Calculated properties

PET-MAD-S 1.6 (machine-learned potential) predicts that rhombohedral BaPbF6 (barium hexafluoroplumbate) (R-3, no. 148) has a min. optical phonon freq. at Γ (imag. as negative) of 92.95 cm-1.

LDA predicts that monoclinic ordered Sn0.375Si0.125Ge0.5 (Cm, no. 8) (at 0.5 GPa) has a DOS near EF (about ±0.2 eV) of 0.072 states/eV per atom.

r2SCAN+D3(BJ) predicts that monoclinic TiZrO4Br4 (C2, no. 5) has a mh* (harmonic average over directions) of 1.469 m₀.

r2SCAN-L gives rhombohedral ordered Ba0.5Sr0.5F (R-3m, no. 166) ((0001) in-plane biaxial strain of +3%) a computed E_gap of 0.0 eV.